Calculated properties

chlorinated m-HfO₂(1̄11) (2.3 terminal Cl/nm², 6.9 bridging Cl/nm²), reaction Mo(CO)6 → Mo(CO)5* + CO, supercell area of 1.31 nm² by optB88-vdW//r²SCAN+rVV10 (remark: r2SCAN+rVV10 missed its lab check on barriers; includes the strain of a crowded layer) → reaction barrier from the adsorbed state 1.42 eV, saddle-point energy relative to the isolated reactants 0.85 eV